Computed values

compound & space group & system & method & remark & total energy minus that of the run with ferromagnetic starting moments [meV per Ni atom] \\
\hline
Ni & - & no spin & DFT (PBEsol) & - & 59.29 \\
L10 NiPt & - & spins alternating (110) planes & DFT-LDA & doubtful: it includes the strain energy of another functional's geometry & -10.31 \\
gamma-Ni$_{2}$SiO$_{4}$ & - & spins alternating (001) planes & PBEsol+U & doubtful: it includes the strain energy of another functional's geometry & 9.92 \\
NiHgF$_{3}$ & No. 221 & spins alternating (001) planes & BLYP+U & doubtful: it includes the strain energy of another functional's geometry & 9.18 \\
trirutile-type NiTa$_{2}$O$_{6}$ & - & no spin & r2SCAN0 & doubtful: it includes the strain energy of another functional's geometry & 2887 \\
BaNi$_{2}$PAs & No. 99 & spins alternating (001) planes & TPSS & doubtful: it includes the strain energy of another functional's geometry & -2.17 \\
PdNi$_{4}$ & No. 166 & no spin & DFT (PBE) & doubtful: it includes the strain energy of another functional's geometry & 68.01 \\
NiWO$_{4}$ & No. 65 & no spin & DFT-LDA & doubtful: it includes the strain energy of another functional's geometry & 15.89 \\
AuNi2 & I4/mmm & no spin & DFT (PBEsol) & - & 17.84 \\
Y$_{3}$NiAlS$_{7}$ & No. 173 & no spin & DFT-LDA & doubtful: it includes the strain energy of another functional's geometry & 41.30 \\
Pd2Ni3 & Immm & no spin & DFT (PBE) & - & 40.58 \\
Ni$_{3}$Au$_{4}$ & No. 8 & spins alternating (010) planes & DFT-LDA & doubtful: it includes the strain energy of another functional's geometry & 3.03 \\
NaNiO$_{2}$ & No. 63 & no spin & r2SCAN meta-GGA & doubtful: it includes the strain energy of another functional's geometry & 437.0 \\
Ag$_{3}$CdNiSe$_{4}$ & No. 215 & spins alternating (001) planes & RPBE & doubtful & 22.98 \\
L10 NiAu & - & no spin & r2SCAN+rVV10 & doubtful: it includes the strain energy of another functional's geometry & 24.73 \\
SrMgNi4O8 & I-4m2 & spins alternating (100) planes & PBEsol+U & doubtful: it includes the strain energy of another functional's geometry & -14.16 \\